| crystal | symmetry | case | method | remark | result |
|---|---|---|---|---|---|
| Mg4IrRhGe2 | P-6m2 | - | HSE06 | - | calculated band gap 0.0 eV |
| CaBiS3 | C2/m | - | HSE06 | - | formation energy per atom -0.9 eV/atom |
| CaLaRu2Sn2 | P4mm | +3% biaxial strain in the (001) plane | HSE06 | - | density of electronic states g(E) within roughly 0.2 eV on either side of the Fermi level 0.425 states/eV per atom; strain-induced change in total energy 25.10 meV atom⁻¹; average in-plane stress (tensile positive) 5.347 GPa |
| Sc2TiN3 | Immm | - | HSE06 | - | formation energy per atom -2.0 eV/atom |
| CaCu2SiTe4 | I-42m | - | LDA | - | average electron effective mass 0.56 m₀ |
| ordered GaAs0.625Sb0.375 | R3m | - | optB88-vdW | doubtful: it includes the strain energy of another functional's geometry | formation energy per atom -0.2 eV/atom |
| NiPtO3 | R-3 | - | LDA | - | magnetization M 0.0 Bohr magnetons per atom |
| Cs2MgSiS4 | I-42m | - | PET-OMAD-S (machine-learned potential) | - | formation energy per atom -1.2 eV/atom |
| In5SnBiSb2Te | P1 | - | LDA | doubtful: it includes the strain energy of another functional's geometry | formation energy per atom -0.1 eV/atom |
| Li2MgHfSe4 | P2/m | - | PET-OMAD-S+D3(BJ) (machine-learned potential) | - | formation energy per atom -1.3 eV/atom |
| Sc2GeSb2Te7 | P-3m1 | -1% biaxial strain in the (0001) plane | rVV10 | - | strain-induced change in total energy 1.483 meV atom⁻¹; average in-plane stress (tensile positive) -0.751 GPa |
| Al5PBi2Sb2 | R3m | +0.8% biaxial strain in the (0001) plane | PET-OMat-S (machine-learned potential) | without LO-TO splitting | maximum zone-center phonon frequency (no LO-TO splitting) 404 cm^-1 |